Calculated properties

We ran DFT (r2SCAN) on HfNb2NiSi4 in Pm, #6 and found that its ⟨d_NN⟩ (Nb site, 9-fold coordination) is 2.731 Å.